Within GGA-PBEsol, rs-MgO (16-f.u. supercell, 4 Mg replaced with Be) (epitaxial (001) film, in-plane biaxial strain of +1%, single quasirandom supercell with P1 symmetry, a ≤ b in pseudocubic notation) (remark: the same calculation in r2SCAN+rVV10 missed its lab check; r2SCAN+rVV10 missed a lab check of how strain shifts anatase's soft mode) is found to have a frequency of the soft mode polarized along a of 375 1/cm, a b-axis soft-mode frequency of 259 1/cm, a frequency of the soft mode polarized along c of 428 1/cm, a soft-mode fraction of the ionic dielectric tensor component ε_ion,aa of 0.15, a ratio of the soft-mode dielectric strength to the ionic permittivity along b of 0.07 and a soft-mode dielectric strength normalised to the sum over all polar phonons (E ∥ c) of 0.07.
Within DFT-LDA, rutile TiO2 ((110) film clamped to the lattice of WO2, space group Imma, the ideal rutile cell's axes a ≤ b) (remark: the same calculation in r2SCAN+rVV10 missed its lab check; r2SCAN+rVV10 missed a lab check of how strain shifts anatase's soft mode; undoped rutile TiO2 comes out much too soft) is found to have a frequency of the soft mode polarized along a of 202 1/cm, a b-axis soft-mode frequency of 202 1/cm, a frequency of the soft mode polarized along c of 147 1/cm, a soft-mode fraction of the ionic dielectric tensor component ε_ion,aa of 0.57, a ratio of the soft-mode dielectric strength to the ionic permittivity along b of 0.57 and a soft-mode dielectric strength normalised to the sum over all polar phonons (E ∥ c) of 0.14.
perovskite SrTiO3 with 2 Y for Sr and 1 Sr vacancy in 8 formula units (lowest arrangement found, stress-free, space group Pmm2, pseudocubic axes a ≤ b ≤ c) was studied in GGA-PBEsol (remark: the same calculation in r2SCAN+rVV10 missed its lab check; the cell is polar, so this may be a frozen ferroelectric's response; omits the quantum motion that keeps real SrTiO3 non-polar), where its frequency of the soft mode polarized along a equals 89 1/cm, its b-axis soft-mode frequency equals 90 1/cm, its frequency of the soft mode polarized along c equals 158 1/cm, its soft-mode fraction of the ionic dielectric tensor component ε_ion,aa equals 0.21, its ratio of the soft-mode dielectric strength to the ionic permittivity along b equals 0.22 and its soft-mode dielectric strength normalised to the sum over all polar phonons (E ∥ c) equals 0.13.
layered perovskite Sr3Ti2O7 (Ruddlesden-Popper) with 2 La and 2 Na in place of Sr for every 2 formula units (lowest arrangement found, stress-free, space group Cc, the ideal Ruddlesden-Popper cell's axes a ≤ b) was studied in DFT-LDA (remark: the same calculation in r2SCAN+rVV10 missed its lab check; the cell is polar, so this may be a frozen ferroelectric's response), where its frequency of the soft mode polarized along a equals 202 1/cm, its b-axis soft-mode frequency equals 202 1/cm, its frequency of the soft mode polarized along c equals 158 1/cm, its soft-mode fraction of the ionic dielectric tensor component ε_ion,aa equals 0.10, its ratio of the soft-mode dielectric strength to the ionic permittivity along b equals 0.10 and its soft-mode dielectric strength normalised to the sum over all polar phonons (E ∥ c) equals 0.14.